DFT results

[rev-vdW-DF2] Ir(acac)(CO)2 on Ir(211) pre-covered with 5.5 H atoms per nm², 1.82 nm² cell, acac: acetylacetonate (remark: an adsorbed state may be short-lived): net Bader charge on the adsorbate = -0.17 e, work function change on adsorption = -0.70 eV, highest harmonic wavenumber of the adsorbate = 3064 cm-1
[rev-vdW-DF2] Ru(Me-amd)2(CO)2 adsorbed on Al-terminated RuAl(100) precovered with 4.3 C2H5 per nm², 1.61 nm² cell, Me-amd: N,N'-dimethylacetamidinate: net Bader charge on the adsorbate = -0.09 e, work function change on adsorption = -1.02 eV, highest harmonic wavenumber of the adsorbate = 3054 cm-1